First-principles data

With r²SCAN+rVV10, we obtain for a Co interstitial defect in AgIn$_{3}$P$_{2}$Te$_{2}$ (space group P-4m2) (remark: with one In atom pushed out of its site, may include the filling of a band, with the framework broken) a binding energy of a single interstitial Co atom of -1.79 eV.
With DFT (r2SCAN), we obtain for LaCuOSe (lanthanum copper oxyselenide) (space group P4/nmm) an incompressibility of 83 GPa.
Measurements on ZrB2 (P6/mmm) find a formation enthalpy of -76.7 kcal/mol, or -1.11 eV/atom (298 K). With DFT (r2SCAN), we obtain for AlB2-type zirconium boride (space group P6/mmm) (non-spin-polarized) a formation energy from the elements of -1.1 eV per atom.
With DFT (r2SCAN), we obtain for V$_{4}$Ir$_{4}$C$_{3}$ (space group R-3m) (non-spin-polarized) a ρ$_{calc}$ of 13.51 g/cm³, a crystal binding energy relative to isolated atoms of 6.75 eV per atom and an electronic DOS g(E$_{F}$) of 0.601 per eV per atom.
Calculations on a (210) slab of ZrRhP (space group Pnma) with DFT (r2SCAN) yield a surface energy γ of 1.7 J/m^2.
Calculations on Y4C5 (space group Pbam) with r²SCAN+rVV10 yield a net spin moment of 0.0 Bohr magnetons per atom.
Calculations on a (010) slab of fergusonite yttrium orthoniobate with DFT (r2SCAN) yield a surface energy γ of 0.8 J/m^2.
With DFT (r2SCAN), we obtain for ZrNiGe (space group Pnma) a mean atomic volume of 16 A^3/atom.
With r²SCAN+rVV10, we obtain for InAl3Te4 (space group P63mc) a mean atomic volume of 32 A^3/atom.
Calculations on a S interstitial defect in Ca$_{2}$GdO$_{3}$ (space group P-3m1) with DFT (r2SCAN) (remark: with one O atom pushed out of its site) yield a relaxation volume Ω$_{rel}$ of an interstitial sulfur atom of 36.2 Å3.
Calculations on benitoite-type BaSi$_{4}$O$_{9}$ with DFT (r2SCAN) yield a ρ$_{calc}$ of 3.80 g/cm³, an energy relative to competing phases of 10 meV per atom and a crystal binding energy relative to isolated atoms of 6.38 eV per atom.
With G₀W₀@r²SCAN, we obtain for Pb$_{3}$(SeO$_{3}$)$_{2}$I$_{2}$ (space group C2/c) (start: r²SCAN) a minimum over k of E$_{c}$(k) − E$_{v}$(k) in r2SCAN-based G0W0 of 4.41 eV and an energy difference between the lowest direct and fundamental quasiparticle gaps (G₀W₀, r²SCAN starting point) of 0.00 eV.